gaseous SiCpMe, name: (cyclopentadienyl)(methyl)silicon / G0W0@ωB97X-D3(BJ)//ωB97X-D3(BJ) (remark: not checked against measurements) / binding energy of occupied level 11 (counted from the highest, with levels of like energy grouped): 22.0 eV / binding energy of occupied level 12 (counted from the highest, with levels of like energy grouped): 22.7 eV / binding energy of occupied level 13 (counted from the highest, with levels of like energy grouped): 27.0 eV
single palladium solute atom on a substitutional site 4.4 Å below the (110) surface of tungsten / BEEF-vdW on rescaled rev-vdW-DF2 geometries (remark: the same calculation in rev-vdW-DF2 missed its lab check on pure metals) / substitution energy (Pd taken from solid Pd, W returned to solid W): 1.34 eV
diamond cubic Si, defect pair of an In substitutional and a Te substitutional (In_{Si}–Te_{Si}), charge 0, spin 1/2, about C3v symmetry, nucleus: Si with 4 Si at 2.36 Å, 4.27 Å from the atom with the most spin, mean of 3 alike / PBEsol on HSE06 geometries (remark: the cell is far too small for this state) / net spin on the atom (in its Voronoi cell): 0.004 electrons
isolated Pd adatom on an unsupported GaS monolayer / rev-vdW-DF2 (remark: the same atoms are lower as another defect; such values missed their lab check) / transition level above valence band (0/-1): 2.24 eV / transition level below conduction band (0/-1): 0.19 eV / transition level relative to the vacuum level (0/-1): -4.20 eV
interfacial Re in the Rh(111)/Ti-TiN(111) coincidence interface (Ti-terminated TiN), on the most open Rh position, 1 solute per 1.00 nm², 16:13 surface-cell ratio, 13.9° in-plane rotation, TiN under -0.4% and -0.4% strain / r2SCAN (remark: not checked against measurements; an idealized interface, with no sites tried inside the TiN) / segregation energy from a substitutional site in bulk Rh (negative if bound): 0.89 eV
gas-phase reaction RuH(O)F3 + H2 → RuH2(O)F2 + HF / PBE0-D3(BJ)//ωB97X-D3(BJ) (remark: the same calculation in ωB97M-V missed its lab check on activation energies; a species has a lower, rearranged form) / activation enthalpy at 298 K (from separated reactants, singlet path): 96.4 kJ/mol
the gas-phase protolysis Ti(NH2)CpCl2 + NH3 → Ti(NH2)2CpCl + HCl / ωB97X-D3(BJ) / Ti-N distance (new bond in the first product): 1.89 Å / Ti-N Mayer bond order (new bond in the first product): 1.19 / Hirshfeld charge on the Ti in the first product: 0.42 e / H-Cl distance (new bond in the second product): 1.28 Å / H-Cl Mayer bond order (new bond in the second product): 0.99
gas-phase reaction SiF3I + HI → SiF2I2 + HF / ωB97M-V//ωB97X-D3(BJ) / reaction enthalpy at 298 K: 77.7 kJ/mol / Gibbs energy of reaction at 100 °C and 1 bar: 77.5 kJ/mol / Gibbs energy of reaction at 200 °C and 1 bar: 77.6 kJ/mol / Gibbs energy of reaction at 300 °C and 1 bar: 77.6 kJ/mol / Gibbs energy of reaction at 400 °C and 1 bar: 77.7 kJ/mol
α-Al2O3(0001) (hydroxylated, bridging OH: 15.3 nm⁻²), band of the bend of OH bonded to two Al and Ru (the 2nd highest in wavenumber of 3 such; one mode per cell) at the reacting site after the step O-H* + RuCp2 → O-Ru(C5H5)* + CpH, supercell cross-section 1.4 nm² / r2SCAN+rVV10 (remark: not checked against measurements; the product may have lower forms) / infrared intensity (per cell, field normal to the surface): 22 km/mol
NbSi2 [P6222], C40 structure, in tension along [0001], other stresses relaxed / r2SCAN / stiffness of the softest long-wavelength acoustic wave (at 10% tensile strain): 87.6 GPa / stiffness of the softest long-wavelength acoustic wave (at 15% tensile strain): 61.6 GPa
α-cristobalite SiO2(101) with 4.9 single silanols per nm², band of the bend of OH bonded to Si (mixed with the Si-O stretch of OH bonded to Si; motion of the slab's own bonds; 2 modes per cell) at the reacting site after the step O-HfI3* + H → O-HfI2* + HI (earlier: HfI4 binds at O-H and loses I as HI), 1.6 nm² cell / r2SCAN+rVV10 (remark: such values missed their lab check in r2SCAN+rVV10; the product may have lower forms) / harmonic wavenumber of the band's lowest mode: 915 cm-1 / harmonic wavenumber of the band's highest mode: 924 cm-1
anatase TiO2 (I41/amd) with F on 0.781% of the O sites (4.6×10²⁰ cm⁻³), periodic array of neutral dopants, at the undoped r2SCAN lattice / r2SCAN (remark: the same calculation in HSE06 missed its lab check) / change from spin-orbit coupling in the optical effective mass (undoped host with as many electrons in rigid bands): 0.0 %
wurtzite AlN [P63mc], Ca on Al's site next to Mg on Al's site, charge 0, spin 1, about Cs symmetry, nucleus: N with 2 Al at 1.87 Å, 1 Mg at 2.06 Å and 1 Ca at 2.25 Å, 3.77 Å from the atom with the most spin / HSE06 (remark: the ground state is unsure) / net p spin on the atom (in its PAW sphere): 0.485 electrons
vitreous As2Se3, one NO molecule, one amorphous cell, at the diffusion path's bottleneck, nearest atom 2.4 Å from its center in the gas-free matrix, minimum penetrant–matrix distance N–Se 2.61 Å / r2SCAN+rVV10 (remark: not checked against measurements; a learned potential made the glass; the search can miss sites where the gas takes an electron or reacts) / barrier to permeation (highest point of the easiest path through the glass, relative to the free gas): 0.44 eV / barrier to diffusion (highest point of the easiest path through the glass, relative to the lowest site): 0.80 eV / zero-point correction to the barrier to permeation: 0.04 eV
pristine (-111) facet of m-HfO2, C atom (bonded to 3 H and C) of intact adsorbed EtCOOH, at a coverage of 0.76/nm² / HSE06 ΔSCF on r2SCAN+rVV10 geometries (remark: its lab check passed, but had no case like this; at best metastable, as a reacted form is lower; a bond of the surface opens) / core-level C 1s binding energy (from the vacuum level of the adsorbate-free surface, calibrated to one measured line): 289.84 eV
gas-phase ion-pair formation e⁻ + GeMe3(NiPr2) → GeMe2(NiPr2)⁺ + CH3⁻ + e⁻ / ωB97M-V//ωB97X-D3(BJ) (remark: not checked against measurements) / thermochemical threshold energy at 0 K: 8.70 eV